Simulation summary

| formula | system | functional | remark | formation energy ΔEf with respect to solid nickel and gaseous CH₄, NH₃ and H₂ [eV] |
|---|---|---|---|---|
| Ni(CH3NC(CH3)NCH2)(Me-amd) adsorbed on Al-terminated NiAl(100) | Me-amd: N,N'-dimethylacetamidinate | rev-vdW-DF2 | this method missed its lab check; some starts fell apart, so it may be short-lived | 4.05 |